Simulation summary

| crystal | system | theory | remark | result |
|---|---|---|---|---|
| MgCl2(10-14) | reaction Mg(CO)2* + 2 Cl* → Mg vacancy + MgCl2(CO)2(g) at a top Mg atom (originally bonded to 5 Cl), 1.56 nm² cell | rev-vdW-DF2//r²SCAN+rVV10 | not checked against measurements; a state may be metastable | energy to desorb the etch product 2.27 eV |
| atomic O adlayer on Al/Ni-terminated NiAl(110) | 0.94 nm² cell | rev-vdW-DF2 | the surface itself rearranges; at best metastable in rev-vdW-DF2; may be far too high, as forms that rebuild the surface were set aside | work function at a coverage of 14.9 per nm² 5.06 eV; layer-averaged Bader charge of the adsorbates at a surface density of 14.9 nm⁻² -1.55 e |
| surface reaction Al(CH3)2Cl2* → Al(CH3)2Cl* + Cl* on the Al-terminated γ-TiAl(110) surface | - | harmonic transition-state theory on RPBE//rev-vdW-DF2 | no saddle was found on the path | log10 k_fwd (s⁻¹) at 200 °C 2.4; log10 k_fwd (s⁻¹) at 300 °C 4.0; log10 k_fwd (s⁻¹) at 400 °C 5.2; log10 of the reverse rate coefficient in s⁻¹ per surface site at 300 °C, for unit coverages of the reacting species 6.4 |
| clean TiN(100) surface | MoCl5 adsorbed on a full inhibitor layer of benzotriazole (bound by benzotriazole → C6H4N3* + ½ H2; 5.0 per nm²), less one molecule per cell,, 1.78 nm² cell, gas at 10 Pa | transition-state theory on optB88-vdW//r²SCAN+rVV10 | not checked against measurements; it binds more strongly between the inhibitors; its electronic state is in doubt; the adsorbed precursor is ionized, so this holds only at about one per cell; with estimated vibrations | log10 θ_mol,eq (fractional, non-reactive) at 400 °C -5.4 |